Computed values

r2SCAN+rVV10 gives the Sn (101)/NbAs (103) interface, coincidence cell 3 an ideal work of separation of 1.24 J/m^2, a minimum interfacial distance of 2.68 Å and a Φ(Sn) − Φ(NbAs) of -0.534 eV.
r2SCAN+rVV10 gives the Zr (0001)/Bi2Al4O9 (010) interface, coincidence cell 4 a minimum interfacial distance of 1.99 Å and an interface dipole of 1.82 eV.
r2SCAN+rVV10 with HSE06 band edges gives a film of Gd2O3 (110) on Ba2BiSbO6 (10-14) (remark: 4f levels left out) a valence-band offset (Gd2O3 minus Ba2BiSbO6) of -1.41 eV and a conduction-band offset (Gd2O3 minus Ba2BiSbO6) of 1.28 eV.
r2SCAN+rVV10 with HSE06 band edges predicts that a film of PdF4 (100) on LaGaO3 (110) has a valence-band offset (PdF4 minus LaGaO3) of -0.630 eV and a conduction-band offset (PdF4 minus LaGaO3) of -3.18 eV.
r2SCAN+rVV10 predicts that the HgCdTe2 (100) [zincblende (110)]/Sr2Si (100) interface has an ideal work of separation of 1.32 J/m^2, a minimum interfacial distance of 2.56 Å and an interface dipole of 2.05 eV.
r2SCAN+rVV10 predicts that P21/m Bi2In4S9(101) on C2/m As2Te3(100) has an ideal work of separation of 0.400 J/m^2, a minimum interfacial distance of 3.32 Å and an interface dipole of -0.100 eV.
r2SCAN+rVV10 gives the SrPd2 (100)/SrMg (110) interface, coincidence cell 2 an ideal work of separation of 2.03 J/m^2, a minimum interfacial distance of 2.57 Å and a Φ(SrPd2) − Φ(SrMg) of 0.900 eV.
r2SCAN+rVV10 with HSE06 band edges predicts that a film of BaWO4 (001) on BiCuS2 (001) has a valence-band offset (BaWO4 minus BiCuS2) of -2.49 eV and a conduction-band offset (BaWO4 minus BiCuS2) of 2.52 eV.
r2SCAN+rVV10 predicts that P6/mmm YSi2(11-20) on P-1 In4Sn3O12(001) has a minimum interfacial distance of 1.68 Å and an interface dipole of -1.12 eV.
r2SCAN+rVV10 with HSE06 band edges predicts that monolayer ZrSe2 on Sb(0001) (remark: this method failed a lab check: a barrier's change between two contacts, against spectra) has a Schottky barrier height for electrons of 0.212 eV and a Schottky barrier height for holes of 0.830 eV.
r2SCAN+rVV10 predicts that the NbB (010)/Ir (111) interface has an ideal work of separation of 5.77 J/m^2, a minimum interfacial distance of 2.58 Å and a Φ(NbB) − Φ(Ir) of -1.62 eV.
r2SCAN+rVV10 with HSE06 band edges predicts that PbO on BiOBr (remark: this method failed a lab check: barrier for holes) has a valence-band offset (BiOBr minus PbO) of -2.50 eV.